First-principles data

Q: What does r2SCAN give for monoclinic Ba2Ir2Al7Sn in P2/m?
A: The Sn-site bond length averaged over the 2 nearest neighbours is 2.555 angstrom.

Q: What does r2SCAN give for monoclinic BaSnAs in P21/m?
A: The Sn-site bond length averaged over the 2 nearest neighbours is 3.106 angstrom.

Task: estimate the r²SCAN+rVV10 result for monoclinic Sn2H4O2SSe in Pc.
Answer: Sn-site bond length averaged over the 2 nearest neighbours 1.701 angstrom